DFT results

PBEsol on r2SCAN geometries run on Ga atom inserted into amorphous W4N, starting positions at the largest voids, after relaxation, mean over sites (remark: the same calculation in r2SCAN missed its lab check; a learned potential made the glass; the glass settled further at some sites; single hops understate the barrier to diffusion) finished: Em of the easiest single hop = 1.40 eV, solution energy at the saddle point of the lowest-barrier hop, relative to bulk Ga = 1.95 eV
PBEsol on r2SCAN geometries run on Au atom inserted into amorphous TaB2, starting positions at the largest voids, after relaxation, mean over sites (remark: the same calculation in r2SCAN missed its lab check; a learned potential made the glass; other atoms move most in some hops; single hops understate the barrier to diffusion) finished: Em of the easiest single hop = 2.11 eV, solution energy at the saddle point of the lowest-barrier hop, relative to bulk Au = 3.88 eV